{"formula": "V_O at the 180° domain wall parallel to (100) in the polar orthorhombic Pca2₁ phase of Hf0.5Zr0.5O2", "case": "tetragonal mode preserved across the wall, polar layers in registry, layered cation order along c, q = +2, defect at (0.25, 0.25, 0.25) in the nonpolar parent cell, 4-fold coordinated O site, one defect per 51 Å² of wall, wall motion with O remaining in its cation tetrahedron", "xc": "PBEsol on r²SCAN+rVV10 geometries", "remark": "not checked against measurements; the periodic cell distorts the wall's potential step; the wall slides freely from some places; the fixed cell favours places midway through a step; depends on the cell's width; uncorrected for its images' field, which can attract the wall", "overall energy barrier for the domain wall to pass the defect, easier direction [eV]": 0.774, "overall energy barrier for the domain wall to pass the defect, harder direction [eV]": 0.825}
{"formula": "wurtzite ZnO", "sg": "P63mc", "case": "Bi on Zn's site, charge +1, no free-carrier scattering, 1e20 defects/cm³, averaged over directions", "xc": "HSE06 (partly with r²SCAN force constants) + T-matrix and Boltzmann transport", "remark": "the same calculation in r2SCAN missed its lab check on dopants that give free carriers; the defect's scattering is probably a little low", "lattice thermal conductivity reduction at room temperature [%]": 55, "increase in thermal resistivity at room temperature [m K/kW]": 22}
{"formula": "heavily Y-doped In2O3 (Ia-3) with 3.12% substitution on the In sublattice (9.5×10²⁰ cm⁻³)", "case": "r2SCAN cell dimensions of the dopant-free crystal, periodic neutral dopants on 6-coordinate sites with O ligands, local point group 2, spin-orbit effects excluded", "xc": "DFT-r2SCAN", "remark": "not checked against measurements; another form is close in energy, and other methods may prefer it", "host-band free-carrier count per dopant": 0.00}
{"formula": "monoclinic HfO2", "case": "Ni_Hf defect, charge 0, spin 1, about C1 symmetry, nucleus: O with 3 Hf at 2.04 to 2.18 Å, 4.02 Å from the atom with the most spin", "xc": "r²SCAN on HSE06 geometries", "remark": "the ground state is unsure; in a test radical the isotropic part was over 25% off the all-electron value", "¹⁷O Fermi contact term [MHz]": -6.51, "anisotropic ¹⁷O hyperfine coupling constant b (A∥ = a + 2b) [MHz]": -5.17}
{"formula": "interstitial O in amorphous InGaZnO4", "case": "at a site where it rests at charge 0 as a peroxide ion, with O bonded to Ga at 1.94 Å, In at 2.21 Å, and O bonded to In at 2.10 Å, Zn at 2.17 Å", "xc": "DFT-r2SCAN", "remark": "a learned potential made the glass; not checked against measurements, and a related check on crystals missed; one site in one model", "transition level (2-/0) above Ev [eV]": 0.19}
{"formula": "H2O2-mediated Ge–O bond scission in the GeO2 model cluster GeF3-OGe(OH)3 in water without cleavage of the etchant's O–O bond", "case": "microsolvated by 3 extra waters, 1 mol/L etchant, associative route", "xc": "LC-ωPBE-D3(BJ)/SMD//B3LYP-D4", "remark": "this method missed its lab check", "activation free energy at 25 °C (largest rise from the reactants or any earlier minimum) [kJ mol⁻¹]": 40.2, "log10 of the reaction rate per bond in 1/s from the Eyring equation at 25 °C with 1 M etchant": 5.7}
{"formula": "GeSi3", "sg": "P-4m2", "case": "Mg_Ge defect, ordered phase of the alloy, optimal growth conditions for incorporation, chemical potentials of -0.53 eV (Mg) and 0 eV (Ge) relative to their elemental references", "xc": "r²SCAN with HSE06 band edges", "remark": "not checked against measurements", "ΔEf(q = 0) with the Fermi energy at the VBM [eV]": 3.38, "ΔEf(q = -1) with the Fermi energy at the VBM [eV]": 3.63, "ΔEf(q = -2) with the Fermi energy at the VBM [eV]": 4.39, "defect formation energy with EF halfway between the VBM and CBM [eV]": 3.17}
{"formula": "NbSi2", "sg": "P6222", "case": "Nb on Si's site", "xc": "PBEsol + dilute-defect thermodynamics with r²SCAN vibrations", "remark": "not checked against measurements", "log10 of the equilibrium defect concentration per lattice site at 400 °C in the stoichiometric crystal": -23.3, "lg cd at thermal equilibrium, 400 °C, +0.2 at.% Nb off stoichiometry, cd per lattice site": -2.7, "lg cd at thermal equilibrium, 400 °C, +0.2 at.% Si off stoichiometry, cd per lattice site": -43.1}
{"formula": "β-Si3N4(10-10) with 4.5 NH2 and 4.5 NH per nm²", "case": "etch step (*N)3Si(NH2) + HF(g) + HF(g) → (*N)2SiF(NH2) + *NH + HF(g) (HF breaking the Si-N back bond, with a second HF as the proton's relay), 1.32 nm² cell", "xc": "r²SCAN+rVV10", "remark": "the saddle covers only a later part of the step", "Δμ⊥ per cell (initial surface → TS, outward positive) [e Å]": -0.29}
{"formula": "Sr replacing Al at the 180° (11-20) DW in wurtzite-phase AlN", "case": "armchair polarity-inversion boundary, defect charge -1, one per 107 Å² of interface, migration without kinks or bulging", "xc": "r²SCAN on r²SCAN+rVV10 geometries", "remark": "not checked against measurements; uncorrected for its images' field, which can attract the wall", "migration barrier for the domain-wall step through the defect, easier direction [eV]": 1.952, "migration barrier for the domain-wall step through the defect, harder direction [eV]": 1.952, "overall energy barrier for the domain wall to pass the defect, easier direction [eV]": 2.387, "overall energy barrier for the domain wall to pass the defect, harder direction [eV]": 2.387}
{"formula": "an O vacancy in a stack of amorphous Al2O3 between TiN(001) electrodes", "case": "2.2 Å from the electrode's outer plane at interface 1, at a site bonded to 3 Al + 1 Ti, 8.6×10¹³ per cm²", "xc": "DFT-PBEsol", "remark": "one site in one model; includes a wider rearrangement of the stack; not checked against measurements", "E_f at the electrode's EF (O2 molecule reference) [eV]": 6.27, "ΔE_scav for this O taking an inner N site of the electrode, with the N displaced towards or into the interface, negative if favorable [eV]": 7.44, "gettering energy of this site's O at pre-existing N vacancies in the electrode (negative = favorable) [eV]": 1.97, "energy change on moving this site's O atom to the closer interface (negative if energetically favorable) [eV]": 1.49}
{"formula": "alpha-GeTe", "sg": "R3m", "case": "Li_i defect", "xc": "r²SCAN+rVV10 with HSE06 band edges", "remark": "a lower state may be missing; this method missed its lab check", "highest stable charge state [e]": 1, "lower end of the stable charge-state range [e]": 0.00}